Computed values

Q: What does GGA-PBEsol give for Ti-for-Cu substitution at the (101)[010] symmetric tilt grain boundary in the θ phase CuAl2 (one solute atom per 0.92 nm²) (remark: not checked against measurements; a lower structure of the clean boundary exists; the solute relaxes over 1 Å off that site)?
A: The minimum segregation energy over all sites, relative to a substitutional site in bulk CuAl2 (negative if bound) is -0.06 eV.

Q: What does rev-vdW-DF2 give for the CH2CHCC adsorbate on the mixed molybdenum/nitrogen termination of beta-Mo2N(001) (remark: the program warned about an electronic state)?
A: The closest C(ads)–Mo(surf) contact is 2.17 Å, the length of the longest C-C bond within the adsorbed species is 1.50 Å and the maximum C-H bond length within the adsorbate is 1.11 Å.

Q: What does scalar-relativistic Hartree-Fock give for an isolated system of one neutral fluorine atom and one neutral copper atom (lowest electronic state found, classical scattering by the repulsive part of the potential, by centre-of-mass energy) (remark: not checked against measurements)?
A: The transport cross section at 100 eV is 2.34 Å², the transport cross section at 300 eV is 1.33 Å², the transport cross section at 1000 eV is 0.644 Å² and the transport cross section at 3000 eV is 0.297 Å².

Q: What does scalar-relativistic r2SCAN give for an isolated system of one neutral zinc atom and one neutral niobium atom (lowest electronic state found, relative to the separate atoms) (remark: not checked against measurements)?
A: The V(r = 1.3 Å) is 35.96 eV, the V(r = 1.4 Å) is 23.89 eV, the V(r = 1.5 Å) is 15.88 eV, the V(r = 1.6 Å) is 10.53 eV, the V(r = 1.8 Å) is 4.403 eV and the V(r = 2 Å) is 1.523 eV.

Task: estimate the r²SCAN result for an O atom (bonded to 2 In and 1 Zn; 3.76 Å from the defect) at an O vacancy holding two H (charge +2; as one H on metal and a hydroxyl; the missing O was bonded to 4 In; nearest metals In at 1.9 Å, In at 2.2 Å, In at 2.3 Å, In at 2.3 Å and Zn at 3.5 Å) in amorphous In-Zn-O with In:Zn = 1:1 (remark: such values missed their lab check; a learned potential made the glass).
Answer: oxygen-17 quadrupolar coupling C_Q -3.10 MHz and quadrupolar asymmetry 0.78

Q: What does RPBE give for the Σ35 (513)[11-2] symmetric tilt grain boundary in rock-salt ZrN (remark: not checked against measurements)?
A: The W_sep is 2.08 J/m².

Task: estimate the r2SCAN+rVV10//rev-vdW-DF2 result for the reaction CH3O* → CH3* + O* on Al-terminated Al3Ta(110) (remark: not checked against measurements).
Answer: surface reaction energy ΔE, each adsorbate in its own cell -0.79 eV

Q: What does r2SCAN+rVV10 give for sub-stoichiometric tetragonal Hf0.5Zr0.5O2 (P42/nmc) with 3.12% uncompensated vacancies on O sites (clamped to the polar phase's (111) plane at +2% biaxial strain, in its own lowest orientation, one quasi-random Hf16Zr16O62 cell) (remark: the tetragonal cell is distorted, and is tetragonal only on average)?
A: The mean Born charge of hafnium is 5.31 e, the mean Born charge of zirconium is 5.05 e and the mean Born charge of oxygen is -2.67 e.